With PBEsol, we obtain for tetragonal gallium orthoarsenate (I4̄) a lowest optical phonon frequency at Γ (imaginary shown as negative) of 131.7 1/cm, an average high-frequency dielectric constant of 2.789, a directionally averaged lattice thermal conductivity κL at room temperature of 5.639 W m⁻¹ K⁻¹, a lattice thermal conductivity κ⊥ (normal to c) at room temperature of 6.339 W m⁻¹ K⁻¹, a c-axis lattice thermal conductivity at room temperature of 4.240 W m⁻¹ K⁻¹ and an average κL at room temperature (isotopically pure) of 5.650 W m⁻¹ K⁻¹.
With DD-PBE0, we obtain for BaFCl (P4/nmm) a calculated smallest direct gap of 8.190 eV.
With r2SCAN+SOC, we obtain for trigonal ordered In₀.₅Al₀.₅P₀.₅Sb₀.₅ (P3m1) a calculated band-gap energy of 0.28 eV.
With r2SCAN+rVV10, we obtain for monoclinic Br1 I1 Pb1 (P2₁/m) ((100) in-plane biaxial strain of +1%) a longest center-to-vertex distance in the Pb coordination polyhedron of 3.232 angstrom and an out-of-plane strain ε⊥ for the (100) orientation of -1.130 %.